Simulation summary

Task: estimate the r²SCAN+rVV10 result for the band of the antisymmetric Hf-N stretch of N bonded to two C and Hf (mixed with the rock of CH3 bonded to N; symmetric N-C stretch of CH3 bonded to N; one mode per cell) at the reacting site after the step S-H* + Hf(NMe2)4 → S-Hf(NMe2)3* + HNMe2 on Ge(100)-(2×1), with one SH and one H on each dimer, and every SH on the same side of the row (1.3 nm² cell) (remark: not checked against measurements; the product may have lower forms).
Answer: infrared intensity per cell for polarization perpendicular to the surface 2.9 km/mol

Task: estimate the r2SCAN meta-GGA result for Co substituting for Ba in rhombohedral BaTiO3 (remark: this charge state isn't settled).
Answer: cobalt Bader net charge at a total defect charge of +2 1.60 e, cobalt Bader net charge at a total defect charge of +1 1.58 e, cobalt Bader net charge at a total defect charge of 0 1.30 e and cobalt Bader net charge at a total defect charge of -1 0.95 e

Q: What does DD-r²SCAN give for a Mg–La defect pair (Mg_Hf–La_Hf) in HfO2 (Pca21, orthorhombic) (in its lowest form at each charge) (remark: the pair may not be bound; not checked against measurements)?
A: The P_min (q = -3, EF at VBM), lowest principal value of the elastic dipole tensor Pij (P > 0 for expansion) is 14.4 eV, the intermediate principal value of the force dipole tensor (elastic dipole, positive for dilation of the crystal) in the -3 charge state, EF at the valence band top is 25.7 eV and the P_max(q = -3, EF = E_VBM), largest eigenvalue of the elastic dipole tensor (positive = expansion) is 32.9 eV.

Task: estimate the G0W0@ωB97X-D3(BJ)//ωB97X-D3(BJ) result for gaseous TeHF (name: fluorohydridotellurium).
Answer: EB of occupied level 1 (numbered from the HOMO, degenerate levels grouped) 9.0 eV

Q: What does LDA on r²SCAN+rVV10 geometries give for a wurtzite-phase Zn0.67Mg0.33O (0001) layer between two grounded C-terminated TiC (111) contacts (8 cation planes thick, ordered alloy with zigzag chains of the rarer cation, rock-salt TiC strained to fit the film, single domain) (remark: the same calculation in HSE06 missed its lab check; the electrode is strained by up to 6.1%; an electrode reconstructed; an interface reacted; a band edge may be pinned at the Fermi level)?
A: The electron SBH at the interface on the tail side of the polarization vector is 1.14 eV, the n-type Schottky barrier with polarisation pointing towards the interface is 0.08 eV, the depth of the valence-band maximum below the electrode Fermi level (P away from the interface) is 0.55 eV and the hole injection barrier at the electrode to which the polarization points is 1.61 eV.

Q: What does rev-vdW-DF2 give for Si(CH3)3(OH) adsorbed on W(110)?
A: The ΔE_ZPE upon adsorption is 0.01 eV, the net atoms-in-molecules (AIM) charge of the adsorbate is -0.03 e, the work-function difference between the surface with and without the adsorbate, one adsorbate per 1.14 nm² is -1.04 eV and the ω_max of the adsorbate (harmonic) is 3478 1/cm.

Q: What does PBEsol ΔSCF on r²SCAN geometries give for In on Ga's site next to interstitial Ga in β-Ga2O3 (C2/m) (charge +3, on the Ga site with 4 O at 1.84 to 1.87 Å and the Ga site with 6 O at 1.94 to 2.07 Å, atom: In with 6 O at 2.08 to 2.22 Å, part of the defect) (remark: such values missed their lab check, which had only other elements)?
A: The In 3d binding energy minus that of indium substituting for gallium in charge state 0 is 1.14 eV.

Task: estimate the RPBE on rescaled r²SCAN geometries result for an unsupported (110) film with a thickness of 1.06 nm, made of OsAl (Pm-3m, cubic) (5 atomic layers, 300 K, current along [1-10]) (remark: not checked against measurements).
Answer: Sharvin conductance per width GSh/W at a Fermi-level offset of -0.2 eV 12.8 G₀/nm, Sharvin conductance per width GSh/W at a Fermi-level offset of -0.1 eV 13.1 G₀/nm, Sharvin conductance per width GSh/W at a Fermi-level offset of +0.1 eV 11.5 G₀/nm and Sharvin conductance per width GSh/W at a Fermi-level offset of +0.2 eV 11.0 G₀/nm

Q: What does HSE06 on r²SCAN geometries give for an In atom (bonded to 6 O; 3.53 Å from the defect) at an O vacancy (charge 0; the missing O was bonded to 1 In, 1 Ga and 1 Zn; nearest metals In at 1.3 Å, Ga at 1.7 Å, Zn at 3.2 Å, In at 3.4 Å and Zn at 3.5 Å) in amorphous In-Ga-Zn oxide (In:Ga:Zn = 1:2:1) (remark: such values missed their lab check, which had only other elements; a learned potential made the glass; includes a lasting rearrangement of the glass)?
A: The ¹¹⁵In quadrupolar coupling constant C_Q is 235 MHz.

Q: What does DFT (PBEsol) give for the band of the rock of GeH3 bonded to Si (mixed with the motion of the slab's own bonds; 4 modes per cell) at the reacting site after the step Ge2H6(g) → GeH3* + GeH3* (at an adatom and the nearest rest atom (bare Si and bare Si)) on clean Si(111)-2×2 with adatoms (1.5 nm² cell) (remark: the product may have lower forms)?
A: The intensity-weighted band centre (harmonic) is 430 1/cm.

Task: estimate the r2SCAN meta-GGA result for Nb_i in amorphous InGaZnO4 (charge +5, mean over cells' lowest sites) (remark: a learned potential made the glass).
Answer: QB(Nb) 2.86 e and total magnetic moment 0.0 μB

Task: estimate the binary-encounter-Bethe (BEB) theory on G0W0 levels//ωB97X-D3(BJ) result for gaseous InOBr (name: bromooxoindium) (remark: not checked against measurements).
Answer: peak position of the electron-impact ionization cross section 75 eV

Q: What does ωB97M-V//ωB97X-D3(BJ) give for the product complex of the gas-phase ligand exchange WF6 + In(CH3)3 → W(CH3)F5 + In(CH3)2F (singlet) (remark: not checked against measurements)?
A: The relative enthalpy at 298 K (vs. separated reactants) is -86.5 kJ mol⁻¹.

Task: estimate the ωB97M-V/SMD//B3LYP-D4 result for the aqueous cleavage of the Si-O bond of Si(OH)3-OAl(OH)2(H2O) (a cluster model of a silicate of Al) by HF2⁻ (3 further explicit waters, etchant at 1 mol/L, associative path) (remark: this method missed its lab check; the metal has fewer neighbors than in many solids, so may react far more easily than its film; the metal may hold too few waters; forms with a further bridge, which can be much lower, were left out).
Answer: gas-phase electronic component of the free-energy barrier at 25 °C 64.3 kJ mol⁻¹, continuum solvation contribution to the Gibbs energy of activation at 25 °C 11.2 kJ mol⁻¹, zero-point energy contribution to the Gibbs free energy of activation at 25 °C -15.1 kJ mol⁻¹ and entropic barrier −TΔS‡ at 25 °C 4.7 kJ mol⁻¹

Task: estimate the RPBE//rev-vdW-DF2 result for the reaction SiBr2I2* → SiBrI2* + Br* on Si/Ti-terminated C54-TiSi2(131) (axes a < b < c) (remark: it probably has a faster way to split; an earlier saddle may be higher; a reactant or product has no intact minimum).
Answer: transition-state energy relative to the gas-phase reactant -1.07 eV

Task: estimate the rev-vdW-DF2 result for the band of the antisymmetric C-H stretch of CH3 bonded to Al (2 modes per cell) at the reacting site after the step O-H* + O-AlMe2* → (O)2AlMe* + CH4 (earlier: AlMe3 monomer binds at O-H and loses Me as CH4) on amorphous InGaZnO4 surface with 6.9 OH groups per nm² (1.2 nm² cell) (remark: one small patch, and a learned potential made the glass; the product may have lower forms).
Answer: average length of the bonds undergoing the stretching vibration 1.103 Å

Task: estimate the LAK on r²SCAN geometries result for an O atom (bonded to 3 In; 3.71 Å from the defect) at an O vacancy holding one H (charge +1; as H on metal; the missing O was bonded to 2 In and 1 Ga; nearest metals Ga at 1.9 Å, In at 1.9 Å, In at 2.5 Å, Ga at 2.9 Å and Zn at 3.0 Å) in amorphous mixed oxide of indium, gallium and zinc in the atomic proportions 2:3:1 (remark: such values missed their lab check; a learned potential made the glass).
Answer: nuclear quadrupole coupling constant C_Q of ¹⁷O 5.70 MHz

Q: What does HSE06 hybrid DFT give for a Mg–B defect pair (Mg_Al–B_Al) in w-AlN (charge +1, spin 1, about Cs symmetry, nucleus: Mg with 4 N at 1.99 to 2.35 Å, part of the defect, 2.88 Å from the atom with the most spin)?
A: The ²⁵Mg quadrupolar coupling constant CQ is 23.3 MHz, the η_EFG is 0.26, the site spin magnetisation (Voronoi-cell integration) is 0.021 electrons, the site-projected net spin of s character (PAW sphere) is -0.004 electrons, the local p-channel spin population (PAW-sphere projection) is 0.004 electrons and the integrated d spin density inside the atomic PAW sphere is 0.004 electrons.

Task: estimate the r2SCAN meta-GGA result for an In atom (bonded to 5 O; 3.57 Å from the defect) at an O vacancy holding one H (charge +1; as H on metal; the missing O was bonded to 2 In and 2 Zn; nearest metals Zn at 2.0 Å, In at 2.1 Å, Zn at 2.1 Å, In at 2.5 Å and Zn at 2.9 Å) in amorphous In-Zn oxide (In:Zn = 1:2) (remark: such values missed their lab check, which had only other elements; a learned potential made the glass).
Answer: ¹¹⁵In quadrupolar coupling constant C_Q -187 MHz and quadrupolar asymmetry 0.86

Q: What does RPBE//r²SCAN+rVV10 give for the reaction Sn(OiPr)* + 3 F* → Sn vacancy + SnF3(OiPr)(g) at a top Sn atom (originally bonded to 5 O and 1 F) on fluorinated (110)-oriented rutile SnO2 with a surface fluorine concentration of 9.3 atoms nm⁻² (1.29 nm² cell) (remark: not checked against measurements; a state may be metastable; sensitive to the slab's thickness)?
A: The ΔE_des of the etch product is 2.30 eV.

Task: estimate the rev-vdW-DF2 result for SiI2N(C(CH3)(NCH(CH3)2))(CH(CH3)2)* → iPr-amd* + SiI2* on Ni/Si-terminated NiSi(010) (axes b < a < c) (iPr-amd: N,N'-diisopropylacetamidinate) (remark: this method missed its lab check).
Answer: ETS − EIS, with the adsorbed reactant as initial state 0.58 eV

Task: estimate the binary-encounter-Bethe (BEB) theory on G0W0 levels//ωB97X-D3(BJ) result for gaseous GeMe3(OAc) (name: (acetato)trimethylgermane) (remark: not checked against measurements).
Answer: ⟨σ_ion v⟩ for Maxwellian electrons at kT_e = 2 eV 3.3e-16 m³/s, ⟨σ_ion v⟩ for Maxwellian electrons at kT_e = 3 eV 3.2e-15 m³/s, ⟨σ_ion v⟩ for Maxwellian electrons at kT_e = 5 eV 2.4e-14 m³/s and ⟨σ_ion v⟩ for Maxwellian electrons at kT_e = 10 eV 1.3e-13 m³/s

Task: estimate the r2SCAN meta-GGA result for an In atom (neighbours O at 2.14, 2.16, 2.19, 2.26, 2.32 and 2.37 Å; nearest metal Zn at 3.03 Å; 2.49 Å from the defect) at interstitial H (charge +1; as a hydroxyl; nearest metals Zn at 2.3 Å, In at 2.5 Å, In at 2.5 Å, In at 2.7 Å and In at 2.8 Å) in non-crystalline In-Zn oxide of metal composition In:Zn = 1:3 (remark: such values missed their lab check, which had only other elements; a learned potential made the glass).
Answer: ¹¹⁵In quadrupolar coupling constant C_Q 33 MHz and quadrupolar asymmetry 0.33

Q: What does r²SCAN+rVV10 give for the etch step (*O)3Si(OH) + HF(g) + H2O(g) → (*O)3SiF + H2O(g) + H2O(g) (HF replacing OH, with H2O as the proton's relay) on amorphous SiO2 with 2.1 OSiMe3 and 2.1 OH per nm² (at the Si that starts bonded to O at 1.60, O at 1.61, O at 1.62 and O at 1.65 Å, whose 1.62 Å bond breaks, 1.45 nm² cell) (remark: one patch of a glass that a learned potential made; one site of one small amorphous model)?
A: The length of the newly formed Si–F bond in the product is 1.58 Å.